{"formula": "CaRhAl₁₁", "sg": "P1̄", "case": "neutral C at an interstitial site (Cᵢ), 26-atom cell, from the pure elements", "xc": "vdW-DF3-opt1", "remark": "doubtful: it includes the strain energy of another functional's geometry", "formation energy E_f [eV]": 0.18}